Simulation summary

According to HSE06, a N vacancy defect in AlN (charge -2, spin 1/2, about Cs symmetry, nucleus: Al with 3 N at 1.93 to 1.96 Å, 2.74 Å from the atom with the most spin) has a quadrupole coupling constant CQ(²⁷Al) of -9.30 MHz, an EFG asymmetry parameter η of 0.26, a net unpaired spin inside the atomic Voronoi polyhedron of 0.071 electrons, an integrated s spin density inside the atomic PAW sphere of 0.004 electrons, a p-orbital spin population in the atom's PAW sphere of 0.008 electrons and a d-orbital spin population in the atom's PAW sphere of 0.004 electrons.
According to DD-PBE0 on HSE06 geometries, a substitutional Cl impurity at the O site next to an Al vacancy defect in sapphire (Al₂O₃) (charge -1, spin 1/2, about C1 symmetry, nucleus: Al with 6 O at 1.82 to 1.99 Å, 1.93 Å from the atom with the most spin) (remark: the sign means little, as η is near 1) has a quadrupole coupling constant CQ(²⁷Al) of 3.04 MHz.